Computed values

Crystal, Space group, Method, Result
orthorhombic Mg14GaSb, Amm2, DFT (r2SCAN), "optical dielectric constant (real part, 633 nm) -31; imaginary part of the dielectric function at 633 nm 16"
monoclinic Mg4Ag5Au, C2/m, DFT (r2SCAN), bare plasma frequency ωpl 7.51 eV; root mean square (RMS) electron velocity on the Fermi surface 11.7 ×10⁵ m/s; figure of merit ρ0λ 10.7 ×10⁻¹⁶ Ω m²; minimum unscreened plasma frequency 7.25 eV; maximum plasma energy ħω_p 7.85 eV; resistivity × MFP along the best axis 9.99 ×10⁻¹⁶ Ω m²
rhombohedral BaMg12Au6, R-3m, DFT (r2SCAN), formation enthalpy -0.48 eV/atom
orthorhombic La2RuSi3, Fmmm, DFT (r2SCAN), ρλ product along the least favorable axis 28.0 ×10⁻¹⁶ Ω m²
orthorhombic CaV4O10, Pmm2, r2SCAN+U, magnetization M 0.00 μB per atom
K2Sr2UO6, C2/m, hybrid DFT (HSE06), computed bandgap 4.26 eV
Nb6GaSn, Pm-3, DFT (r2SCAN), magnetization M 0.21 μB per atom
trigonal Ba2N, P-3m1, r2SCAN+rVV10, bandwidth of hyperbolic dispersion 0.24 eV; average interband dielectric loss factor ε″ over the 800–2500 nm band 3.9